Calculated properties

Task: estimate the r2SCAN result for monoclinic Eu2 S4 Si1 (P21, No. 4).
Answer: calculated E_g^dir 0.36 eV

Task: estimate the HSE06 result for hexagonal Li1 O2 Ta1 (P63/mmc, No. 194).
Answer: calculated E_g^dir 2.71 eV, calculated band-gap energy (incl. SOC) 2.47 eV and calculated E_g^dir (with SOC) 2.47 eV

Task: estimate the HSE06 result for Na2Li3IrO6 (C2/m).
Answer: calculated E_g^dir 0.69 eV

Task: estimate the HSE06 result for 1T-HfS2.
Answer: calculated E_g^dir 2.78 eV, calculated band-gap energy (incl. SOC) 1.84 eV and calculated E_g^dir (with SOC) 2.77 eV
Experiment gives it a band gap of 2.0 eV (indirect).

Task: estimate the HSE06 result for triclinic Br1 Cl6 Rb2 Sb1 (P-1, No. 2).
Answer: calculated E_g^dir 1.65 eV, calculated band-gap energy (incl. SOC) 1.42 eV and calculated E_g^dir (with SOC) 1.56 eV

Task: estimate the HSE06 result for cubic Ag1 Al1 F6 Fr2 (Fm-3m, No. 225).
Answer: calculated E_g^dir 5.53 eV, calculated band-gap energy (incl. SOC) 5.44 eV and calculated E_g^dir (with SOC) 5.44 eV

Task: estimate the HSE06 result for α-KMo2O2(PO4)(P2O7).
Answer: calculated E_g^dir 3.31 eV

Task: estimate the HSE06 result for rhombohedral C2 Fe1 O6 Rb1 (R-3, No. 148).
Answer: calculated E_g^dir 3.63 eV

Q: What does HSE06 give for orthorhombic Ag1 In1 Po1 Se1 (I212121, No. 24)?
A: The calculated E_g^dir is 0.46 eV and the calculated band-gap energy (incl. SOC) is 0.00 eV.

Q: What does HSE06 give for trigonal Ga2 O7 Sb2 Tl2 (P-3m1, No. 164)?
A: The calculated E_g^dir is 3.99 eV, the calculated band-gap energy (incl. SOC) is 3.86 eV and the calculated E_g^dir (with SOC) is 3.93 eV.

Task: estimate the HSE06 result for triclinic As2 Ca1 S4 (P1, No. 1).
Answer: calculated E_g^dir 1.99 eV and calculated band-gap energy (incl. SOC) 1.93 eV

Q: What does HSE06 give for AgAsS (Pnma)?
A: The calculated E_g^dir is 0.72 eV, the calculated band-gap energy (incl. SOC) is 0.59 eV and the calculated E_g^dir (with SOC) is 0.70 eV.

Q: What does HSE06 give for Co2VO3(PO4) (Cm)?
A: The calculated E_g^dir is 3.22 eV.

Task: estimate the r2SCAN+U result for tetragonal Mg1 Mn1 O8 Se2 (I-4m2, No. 119).
Answer: calculated E_g^dir 3.08 eV

Q: What does HSE06 give for PrDyS3 (Pnma) (remark: 4f levels left out)?
A: The calculated E_g^dir is 1.49 eV.

Q: What does HSE06 give for monoclinic Cl4 In1 V1 (C2/c, No. 15)?
A: The calculated E_g^dir is 1.69 eV.